Computed values

With r2SCAN, we obtain for TaRhSb [No. 62] an average energy of the filled Rh d states of -3.23 eV.
Calculations on HfMnH₇ [No. 38] with the learned potential PET-OMATPES, at its own relaxed structure and not DFT's yield a MLIP-relaxed volume of 6.21 A^3/atom, a ML-potential energy of formation for structures optimised with the same potential of -0.023 eV/atom and a machine-learned force field energy above the hull of competing phases at MLFF-optimised geometries of 171 meV per atom.